{"compound": "FeLuH₃", "space_group": "Cmcm", "method": "DFT (PBE)", "largest site-resolved magnetic moment [μ_B]": 0.67, "saturation magnetization [T]": 0.00, "modulus of the electron spin polarization P(EF) [%]": 0.0, "lowest energy among non-FM spin configurations, referenced to FM [meV per magnetic atom]": -3}
{"compound": "L21 AlZrCu₂", "method": "DFT (PBE)", "net spin moment [Bohr magnetons per atom]": 0.00}